DFT results

| crystal | space group | case | method | remark | result |
|---|---|---|---|---|---|
| a-SiN:H with 20 at.% H (Si$_{44}$N$_{62}$H$_{26}$ model) | - | reaction Si-H + H2 → Si-H + H2 of one molecule with one Si-H bond, r(Si–H) = 1.47 Å, one bond selected for low E$_{product}$, attacked Si CN = 1 (H) + 3 (N), leaving H CN = 1 (Si) | PBE0-D3(BJ) on r2SCAN+rVV10 geometries | the same calculation in r2SCAN+rVV10 missed its lab check on reaction energies; the glass is a bond-switching model; an exchange, so it measures only a rearrangement of the glass | E$_{products}$ − E$_{reactants}$ (free molecule and empty glass as reactants, byproduct removed to the gas phase) 0.00 eV |
| dried amorphous SiO$_2$ slab with a free OH coverage of 1.4 per nm² and strained Si exposed at the surface | - | band of the Si-O stretch of OH bonded to Si (mixed with the motion of the slab's own bonds; one mode per cell) at the reacting site before the step O-H* + SiMe3(NMe2) → O-SiMe3* + HNMe2, A$_{cell}$ = 1.5 nm² | r2SCAN+rVV10 | one small patch, and a learned potential made the glass | average interatomic distance in the bonds that stretch 1.622 Å; Cartesian interatomic force constant along the bond 28.1 eV/Å²; share of the assigned vibration in the band 63 % |
| alpha-Al$_2$O$_3$ | R$\bar{3}$c | C–vacancy defect pair (CAl–VAl), charge -1, spin 1/2, about C1 symmetry, nucleus: Al with 6 O at 1.89 to 1.95 Å, part of the defect, 5.84 Å from the atom with the most spin | PBEsol on HSE06 geometries | - | quadrupole coupling constant C$_Q$(²⁷Al) 3.84 MHz; local spin population from Voronoi analysis 0.000 electrons |
| amorphous InGaZnO$_4$ | - | O atom (bonded to 3 In and 1 Ga; 2.75 Å from the defect) at an O vacancy holding one H (charge -1; as H on metal; the missing O was bonded to 3 In and 1 Ga; nearest metals In at 2.1 Å, In at 2.3 Å, Ga at 2.4 Å, In at 2.6 Å and Ga at 3.7 Å) | HSE06 on r2SCAN geometries | such values missed their lab check; a learned potential made the glass; metals trap two of the electrons, and in HSE06 such forms are almost never as stable as charge +1 | ¹⁷O quadrupolar coupling constant C_Q -2.67 MHz |